| Crystal | Symmetry | Theory | Remark | top zone-centre optical mode [cm-1] |
|---|---|---|---|---|
| Ba2Cl6Mg | P-62m | PET-OMat-S (machine-learned potential) | without LO-TO splitting | 243 |